SiClOC(CH$_3$)(CHC(CH$_3$)(O)) adsorbed at the Si-terminated (111) face of NiSi$_2$
functional: rev-vdW-DF2
length of the O–Si bond in the adsorbed state: 1.64 Å
length of the Si–Cl bond in the adsorbed state: 2.08 Å

diamond cubic elemental silicon in #227, substitutional W, net spin 2 μB at charge 0 and 1 μB at charge -1
functional: DFT (r2SCAN)
remark: one charge would lose its carrier to a band; this method missed its lab check
acceptor ionization energy (0/−): 0.81 eV
acceptor level (0/−) below E$_c$: -0.04 eV

slab model of the orthorhombic Pca21 ZrO$_2$ (111) surface (free-standing, 3 cation layers), polar axis c, with 1 × (OH⁻ added on the positive face and H⁺ added on the negative face) per 46 Å² cell
functional: r2SCAN+rVV10
remark: not checked against measurements
mean cation–O bond length for 2-coordinate O on the negatively polarized surface: 2.01 Å
average net Bader charge of O with 2 cation neighbors at the P− surface: -1.28 e
mean cation–O bond length for 3-coordinate O on the negatively polarized surface: 2.16 Å
average net Bader charge of O with 3 cation neighbors at the P− surface: -1.34 e
mean cation–O bond length for 4-coordinate O on the negatively polarized surface: 2.19 Å
average net Bader charge of O with 4 cation neighbors at the P− surface: -1.34 e

substitutional H on an O site in amorphous indium gallium oxide (In/Ga = 1/1), mean over 3 sites with 2 In + 1 Ga around the site, Fermi level at the conduction band minimum, against ½O2 and ½H2
functional: hybrid DFT (HSE06)
remark: a learned potential made the glass; not checked against measurements
formation energy of the defect in the +1 charge state: 3.33 eV

low-density a-InGaZnO$_4$ (ρ = 5.53 g/cm³), O atom (bonded to 2 In and 2 Ga; 3.10 Å from the defect) at an O vacancy holding one H (charge +1; as H on metal; the missing O was bonded to 2 In and 1 Ga; nearest metals In at 2.0 Å, In at 2.2 Å, Ga at 2.9 Å, Ga at 3.1 Å and Zn at 3.2 Å)
functional: DFT (r2SCAN)
remark: not checked against measurements; a learned potential made the glass; without the cell's charged background, about 0.2 eV higher per unit of positive charge; with the core hole its sign may differ
initial-state contribution to the O 1s binding energy shift from the average over O atoms in the defect-free film: 0.09 eV
ΔE$_B$(O 1s, initial state) with respect to the same site in the defect-free cell: -0.04 eV

the aqueous cleavage of the Si-O bond of Si(OH)3-OSiH3 (a cluster model of SiO2) by two HF, 3 further explicit waters, etchant at 1 mol/L, its parts already together, associative path
functional: PBE0-D3(BJ)/SMD//B3LYP-D4
remark: this method missed its lab check
Δ‡G at 25 °C (greatest increase from the reactants or any preceding local minimum): 60.8 kJ/mol
lg(k/s⁻¹) per bond from Eyring theory at 25 °C and c(preassociated etchant) = 1 mol/L: 2.1

bond-cleaving attack of HF, accompanied by AcOH, on the Si–N bond of the Si3N4 cluster model Si(OH)$_3$-NH$_2$ in water, 3 further explicit waters, etchant at 1 mol/L, its parts already together, associative path
functional: r2SCAN-D4/SMD//B3LYP-D4
remark: this method missed its lab check; the change with temperature is unreliable; ωB97M-V's Si-N barriers are far below those from measured etch rates
lg(k/s⁻¹) per bond from Eyring theory at 80 °C and c(preassociated etchant) = 1 mol/L: 10.7

the reaction OSiO* → SiO* + O* on Si-terminated PtSi(011) (axes b < a < c)
functional: rev-vdW-DF2
length of the breaking O-Si bond in the transition state: 2.25 Å
imaginary frequency of the transition state (magnitude, rigid slab): 91 cm^-1
net adsorbate charge at the transition state from Bader analysis: -1.63 e
zero-point energy contribution to the forward activation barrier: -0.05 eV

CH$_2$CCH$_2$ adsorbate on a Mo/Si-terminated (110) slab of tetragonal MoSi$_2$
functional: r2SCAN+rVV10//rev-vdW-DF2
remark: the same calculation in rev-vdW-DF2 missed its lab check on binding energies
harmonic Gibbs free energy of adsorption at 10 Pa and 200 °C: -1.28 eV
harmonic Gibbs free energy of adsorption at 10 Pa and 300 °C: -1.00 eV
harmonic Gibbs free energy of adsorption at 10 Pa and 400 °C: -0.72 eV

bare W(110) surface, reaction Hf(MeCp)2Me2 → C14H19Hf* + H* (by C-H scission; Hf(MeCp)2Me2 = dimethylbis(methylcyclopentadienyl)hafnium) at a full inhibitor layer of aniline (bound by aniline → C6H6N* + ½ H2; 2.0 per nm²), less one molecule per cell,, 1.48 nm² cell, gas at 10 Pa
functional: transition-state theory on optB88-vdW//r2SCAN+rVV10
remark: not checked against measurements; an unconfirmed saddle; with estimated vibrations
Arrhenius activation energy at 250 °C, relative to the adsorbed state: 0.26 eV
log10 of the forward rate constant from the adsorbed state (s⁻¹) at 250 °C: 10.6
log10 of the rate constant of the reverse reaction in s⁻¹ at 250 °C: 1.4
log10 of the probability of reaction per gas-surface collision at 250 °C: -0.2

Br substituting for one Ti atom at a depth of 4.5 Å in Ti(0001)
functional: BEEF-vdW on rescaled rev-vdW-DF2 geometries
remark: the same calculation in rev-vdW-DF2 missed its lab check on pure metals; magnetic, but relaxed without spin
E$_f$(Br_Ti) vs. HBr(g) − 0.5 H$_2$(g) and solid Ti: 1.09 eV

gaseous AlH2Ph, name: dihydrido(phenyl)aluminium
functional: B2GP-PLYP-D3(BJ)//ωB97X-D3(BJ)
remark: not checked against measurements
vertical ionization energy: 9.28 eV
adiabatic ionization energy: 8.97 eV
vertical electron affinity (VEA): 0.12 eV
adiabatic electron affinity E$_{ea}$: 0.35 eV
first VDE of the corresponding monoanion: 0.97 eV

splitting of an adsorbed CH species into atomic C and atomic H, both adsorbed on Mo(111)
functional: harmonic transition-state theory on optB88-vdW//rev-vdW-DF2
remark: the same calculation in rev-vdW-DF2 missed its lab check on barriers
lg(k$_{fwd}$/s⁻¹) at 200 °C: 5.6
lg(k$_{fwd}$/s⁻¹) at 300 °C: 7.0
lg(k$_{fwd}$/s⁻¹) at 400 °C: 7.9
log10 of the reverse rate constant in s⁻¹ at 300 °C, per site at unit coverages: 6.4

a free-standing (010) film of 6 cation layers cut from polar orthorhombic (Pca21) Hf0.5Zr0.5O2, polar axis c, Hf and Zr in alternate planes, with 1 × (O replaced by 2 F) on each face per 27 Å² cell
functional: HSE06 on r2SCAN+rVV10 geometries
remark: not checked against measurements; the k-mesh can miss a band edge
χ (bulk CBM, two-surface average): 4.04 eV

4H-carborundum, Mn atom occupying a Si lattice site, 4H polytype, quasi-cubic (k) Si site, charge +1, 2 unpaired electrons, no free-carrier scattering, 1e20 defects/cm³
functional: r2SCAN + T-matrix and Boltzmann transport
remark: this method missed its lab check on dopants that give free carriers; the defect's scattering is probably a little low; leaves out scattering by the defect's spin or reorientation
⟨τ$_{ph}$-def⁻¹⟩ at 2 THz: 0.16 ns⁻¹
⟨τ$_{ph}$-def⁻¹⟩ at 3 THz: 0.93 ns⁻¹
⟨τ$_{ph}$-def⁻¹⟩ at 4 THz: 4.0 ns⁻¹
⟨τ$_{ph}$-def⁻¹⟩ at 6 THz: 120 ns⁻¹
⟨τ$_{ph}$-def⁻¹⟩ at 8 THz: 120 ns⁻¹
⟨τ$_{ph}$-def⁻¹⟩ at 12 THz: 72 ns⁻¹

gas-phase reaction Si(CH3)3(OCH3) + Si(OH)3(Si(OH)3) → Si(CH3)3(Si(OH)3) + Si(OH)3(OCH3), second reactant: a molecular model of an oxygen vacancy, which is an Si-Si bond; surface modeled: silica
functional: ωB97X-D3(BJ)
S(TS) − S(separated reactants) at 298 K and 1 bar on the singlet spin surface: -231.0 J/(mol K)
vibrational zero-point component of Δ‡H on the singlet PES referenced to the separated reactants: 13.2 kJ/mol